Formula, System, Method, Remark, Result
the reaction Ir(cod)(Cp)* + O* → Ir(cyclo[CCHCHCHCH])(cod)* + OH* on Ir(211), "cod: 1,5-cyclooctadiene", RPBE//rev-vdW-DF2, "this method puts whole depositions too far uphill; an adsorbate's ring lies on the surface, and has nearly left its metal", Δ_rE for separately adsorbed species -0.98 eV
the reaction iPr-dad* → CH3CH(CH3)NCHCHNC(CH3)CH3* + H* on Ni(111), "iPr-dad: 1,4-diisopropyl-1,4-diazabutadiene", optB88-vdW//rev-vdW-DF2, not checked against measurements, Δ_rE for separately adsorbed species -0.14 eV
the reaction AlH2(N(CH3)2)* → AlH(N(CH3)2)* + H* on Al/Ru-terminated RuAl(110), -, RPBE//rev-vdW-DF2, this method puts whole depositions too far uphill, Δ_rE for separately adsorbed species 0.07 eV
the reaction CHC* → C2* + H* on Si-terminated NbSi2(10-12) precovered with 11.7 Si per nm², 1.53 nm² cell, rev-vdW-DF2, not checked against measurements; the surface itself rearranges; the layer rearranges into a lower form than its reference; the layer has a lower arrangement that the search missed, Δ_rE for separately adsorbed species 0.33 eV
reaction Ni(tmeda)Cl2* + Al* → Ni(tmeda)Cl* + AlCl* on Al-terminated Ni2Al3(10-11), tmeda: tetramethylethylenediamine, r2SCAN+rVV10//rev-vdW-DF2, this method puts whole depositions too far uphill, Δ_rE for separately adsorbed species -0.29 eV
conversion of H₂O* and O* into 2 OH* on HfN(100) terminated by both hafnium and nitrogen, -, rev-vdW-DF2, not checked against measurements, Δ_rE for separately adsorbed species -1.52 eV
vitreous InGaZnO₄, "reaction Zn-O + H2S → Zn-SH + H-O of one molecule with one Zn-O bond, lowest found in a search over such bonds", r2SCAN on r2SCAN+rVV10 geometries, the same calculation in r2SCAN+rVV10 missed its lab check on reaction energies; a learned potential made the glass; the search is unsure in glasses with a metal; the attacked bond doesn't fully break, energy of the product minus that of the free molecule plus the empty glass 0.16 eV
"hydroxylated rutile SnO2(110), with 4.7 terminal OH and 4.7 bridging OH per nm²", "reaction O-ZnCl* + H2O → O-Zn(OH)* + HCl (co-reactant's ligand exchange; following O-H* + ZnCl2 → O-ZnCl* + HCl; the grafted Zn is bonded to one O and one OH of the surface), 1.29 nm² cell", HSE06-D3(BJ)//r2SCAN+rVV10, not checked against measurements; other bonds change too; sensitive to the slab's thickness, energy of the separated products relative to the separated reactants 0.86 eV
LiF(100), "ligand transfer F* + SiI(CH3)3 → I* + SiF(CH3)3, which hands I to a top Li atom (originally bonded to 5 F), 1.18 nm² cell", rev-vdW-DF2//r2SCAN+rVV10, not checked against measurements; the product has a lower form, ΔE (separated reactants → separated products) 1.18 eV; E_des(product) 0.95 eV
SiCl₂F₂* → SiCl₂F* + F* on the Ni/Si-terminated NiSi(010) surface (lattice parameters b < a < c), -, r2SCAN+rVV10//rev-vdW-DF2, not checked against measurements, Δ_rE for separately adsorbed species -1.13 eV
GaAs(110) (clean surface), "etch step (*As)2(*AsH)GaCl → the surface without it + GaCl(g) (GaCl leaving; once the site has reacted with 1 HCl), 1.35 nm² cell", r2SCAN+rVV10, not checked against measurements; it's only for a move to another site, "reaction energy to the adsorbed final state, before desorption 1.72 eV"
otherwise H-covered InN(0001)-(2×2) N-adatom surface, "reaction SiH3* + H* → SiH4(g) (recombinative desorption) at an adatom and the nearest rest atom (N-SiH3 and In-H), 1.30 nm² cell", RPBE//r2SCAN+rVV10, not checked against measurements; a structure isn't fully relaxed; the reference surface relaxed to a lower form, reaction energy including product desorption 2.39 eV; energy required to desorb the gaseous product -0.06 eV